Simulation summary

| Compound | Space group | Method | Volume [Å³/atom] |
|---|---|---|---|
| Ag2Co8Ni | C2/m, #12 | DFT (r2SCAN) | 12.0 |
| Ir5Ge | C2/m, #12 | DFT (PBEsol) | 14.1 |